First-principles data

With DFT (r2SCAN), we obtain for Mg3Pd3Sn (Cmmm, orthorhombic) a 4d orbital population per Pd atom (occupied states) of 9.6, a mean energy of the filled palladium 4d states measured from the Fermi level of -3.44 eV, a 5s orbital population per Sn atom (occupied states) of 1.5, a mean energy of the filled tin 5s states measured from the Fermi level of -7.83 eV, a 5p orbital population per Sn atom (occupied states) of 3.3 and a mean energy of the filled tin 5p states measured from the Fermi level of -3.19 eV.
With DFT (r2SCAN), we obtain for Nb2CuC (P63/mmc, hexagonal) a 4d orbital population per Nb atom (occupied states) of 4.1, a mean energy of the filled niobium 4d states measured from the Fermi level of -2.96 eV, a 3d orbital population per Cu atom (occupied states) of 9.6, a mean energy of the filled copper 3d states measured from the Fermi level of -3.05 eV, a 2p orbital population per C atom (occupied states) of 3.2 and a mean energy of the filled carbon 2p states measured from the Fermi level of -4.56 eV.
Calculations on CsThSe2F (P21/m, monoclinic) with r2SCAN+rVV10 yield a 4p orbital population per Se atom (occupied states) of 4.7, a centroid of the occupied Se 4p PDOS (E_VBM = 0) of -0.89 eV, a 2p orbital population per F atom (occupied states) of 5.5 and a centroid of the occupied F 2p PDOS (E_VBM = 0) of -4.52 eV.
Calculations on Cu3GaF8 (P21) with r2SCAN+U yield a 3d orbital population per Cu atom (occupied states) of 9.4, a centroid of the occupied Cu 3d PDOS (E_VBM = 0) of -3.56 eV, a 4s orbital population per Ga atom (occupied states) of 0.4, a centroid of the occupied Ga 4s PDOS (E_VBM = 0) of -8.92 eV, a 4p orbital population per Ga atom (occupied states) of 0.5 and a centroid of the occupied Ga 4p PDOS (E_VBM = 0) of -7.02 eV.
Calculations on Sc4CuZn (P4/mmm, tetragonal) with DFT (r2SCAN) yield a 3d orbital population per Sc atom (occupied states) of 2.0, a mean energy of the filled scandium 3d states measured from the Fermi level of -1.17 eV, a 3d orbital population per Cu atom (occupied states) of 9.7, a mean energy of the filled copper 3d states measured from the Fermi level of -3.35 eV, a 3d orbital population per Zn atom (occupied states) of 9.9 and a mean energy of the filled zinc 3d states measured from the Fermi level of -7.21 eV.
Calculations on Ca12Co7FeO24 (P2, monoclinic) with r2SCAN+U yield a 3d orbital population per Co atom (occupied states) of 7.0, a centroid of the occupied Co 3d PDOS (E_VBM = 0) of -3.21 eV, a 3d orbital population per Fe atom (occupied states) of 5.7, a centroid of the occupied Fe 3d PDOS (E_VBM = 0) of -5.60 eV, a 2p orbital population per O atom (occupied states) of 5.2 and a centroid of the occupied O 2p PDOS (E_VBM = 0) of -2.58 eV.
Calculations on Ir6ZnGa5 (Cmmm, orthorhombic) with DFT (r2SCAN) yield a 5d orbital population per Ir atom (occupied states) of 8.2, a mean energy of the filled iridium 5d states measured from the Fermi level of -3.51 eV, a 3d orbital population per Zn atom (occupied states) of 10, a mean energy of the filled zinc 3d states measured from the Fermi level of -7.75 eV, a 4s orbital population per Ga atom (occupied states) of 1.0 and a mean energy of the filled gallium 4s states measured from the Fermi level of -8.70 eV.
Calculations on RaCr5Se8 (C2/m) with DFT (r2SCAN) yield a 3d orbital population per Cr atom (occupied states) of 4.7, a mean energy of the filled chromium 3d states measured from the Fermi level of -2.80 eV, a 4p orbital population per Se atom (occupied states) of 4.7 and a mean energy of the filled selenium 4p states measured from the Fermi level of -3.66 eV.